Ba3FeO4 [R-3c] | AM05+U | maximum atom-resolved spin moment: 3.664 μB
ZnCo₃(11-20) surface [P-6m2], 3.8-Å-thick slab | HSE06 hybrid DFT (remark: doubtful: the cells may be in different spin or electronic states, so their differences needn't come from the stated change) | magnetic moment: 1.46 μ_B/atom
Zr₃S₂Se₄ [P3m1], nitrogen at the selenium position (N_Se) (site 4 of 4), 1 in every 16 substituted | DFT-LDA (remark: doubtful: it includes the strain energy of another functional's geometry) | substitution energy: 0.57 eV
indium sulfide (In₂S₃) [Fddd] | r²SCAN+D3(BJ)-ATM | calculated minimum direct band gap: 1.461 eV; vs experimental value: In2S3 (β, I41/amd): smallest direct gap 2.03 eV (300 K, optical)
PdNb₂(100) surface [Fmmm], 9.0-Å-thick slab | r2SCAN meta-GGA | γ_surf: 2.46 J/m²
Mo₃YLiO₈ [P3m1] | HSE06 hybrid DFT | calculated largest eigenvalue gap in the neighborhood of the Fermi level: 2.532 eV | calculated electronic gap between occupied and empty levels: 2.532 eV
Ga₂In₃Al₃P₂As₆ [Cm] | HSE06 hybrid DFT | calculated band gap Eg: 1.38 eV
Mo₂SSe₂Te, neutral selenium-site vacancy (V_Se) (site 1 of 2) in a sheet, relative to the pure elements, supercell of 36 atoms | r2SCAN meta-GGA | E_form: 2.94 eV